With PBEsol, we obtain for substitutional Pt on the Pd site (PtPd) (11-fold site) in Ge2Pd7Sn (space group Fmmm, orthorhombic) (1 in 21) a substitution energy of 0.12 eV.

Calculations on Zn substituting for Mg in Li2CaMgCl6 (space group R3) (1 in 4) with HSE06 (remark: doubtful: it includes the strain energy of another functional's geometry) yield a substitution energy of 2.38 eV.

Calculations on substitutional As on the Sb site (AsSb) (site 4 of 5) in Al3Ga3PSb5 (space group Pmm2, orthorhombic) (1 in 10) with mBEEF (remark: doubtful: it includes the strain energy of another functional's geometry) yield a substitution energy of -0.51 eV.

Calculations on As substituting for Si (6-fold site) in TaMoSi (space group P-62m) (1 in 9) with PBEsol yield a substitution energy of 0.69 eV.